compound & space group & theory & remark & direction-averaged hole mass m$_h$ (harmonic mean) [m₀] \\
\hline
MgB$_2$Se$_2$S$_2$ & Cm, #8 & DFT-LDA & doubtful & 0.550 \\